Crystal, Space group, Case, measured, Method, ΔE_f [eV per atom]
BiLu₃CaSi₃O₁₃, No. 147, -, -, DFT (r2SCAN), -3.22
Al₇Ga₈ZnPbAg₁₅Se₃₂, No. 81, -, -, HSEsol, -0.63
Hg₂CuCsSi₂Te₆, No. 2, -, -, r²SCAN+rVV10, -0.27
CsTa3SnSb2, C2/m, -, -, r²SCAN+rVV10, -0.32
Al₅GaSb₆, No. 157, -, -, r²SCAN+rVV10, -0.22
FeGaAs₂O₈, No. 12, -, -, r²SCAN+U, -1.63
Ir₂PtO₆, No. 136, -, -, DFT (r2SCAN), -0.82
GaCuSiTe₂Se₂, No. 5, -, -, r²SCAN+rVV10, -0.36
BeNi₄Ta, No. 160, -, -, DFT (r2SCAN), -0.33
HfAl₄S₈, No. 10, -, -, r²SCAN+D4, -1.30
Be₂Li₆O₅, No. 2, -, -, DFT (r2SCAN), -2.28
TiHfPtSr₃O₉, No. 14, -, -, DFT (r2SCAN), -2.95
Sn₂YLuBaSe, No. 119, -, -, r²SCAN+rVV10, -1.26
NbMoBC, Cmcm, -, -, DFT (r2SCAN), -0.63
NaLiNb2Te4, C2/m, -, -, r²SCAN+rVV10, -0.75
Sm₆Ge₂RuS₁₄, No. 4, -, -, DFT (r2SCAN), -1.75
MgCa₂Li₄Si₂N₆, No. 12, -, -, HSEsol, -1.11
AlSr₃O₄F, No. 140, -, -, r²SCAN+rVV10, -3.42
PtBe₁₂Zn₃Se₁₆, No. 121, spin polarization neglected, -, r²SCANh, -0.83
pyrochlore Y2Ti2O7, Fd-3m, -, formation enthalpy -3874 kJ/mol (298 K), DFT (r2SCAN), -3.65
FeNb₂O₆ (iron(II) niobate), No. 136, -, -, r²SCAN+U, -2.69
MoIn₂₂ScSe₃₀S₆, No. 8, -, -, r²SCAN+rVV10, -0.67
Ba₈BiV₁₅O₆₄Se₈, No. 6, -, -, DFT (r2SCAN), -2.26
FeSi22O44(AsO4), P1, -, -, DFT (r2SCAN), -2.87
LuNb3O6, Cm, -, -, DFT (r2SCAN), -2.75
AuLi₅O₄, No. 82, -, -, DFT (r2SCAN), -1.61
LaSbSiO₆, No. 149, -, -, DFT (r2SCAN), -2.69
Y₃KH₂F₈, No. 216, -, -, hybrid DFT (HSE06), -3.42
VW12Pb, I4/mmm, -, -, DFT (r2SCAN), 0.07
CuK₁₅Si₁₆O₁₆N₁₆, No. 1, -, -, DFT (r2SCAN), -1.82
full-Heusler SnCaLi₂, -, -, -, DFT (r2SCAN), -0.58
Ba₃O, No. 20, -, -, DFT (r2SCAN), -1.25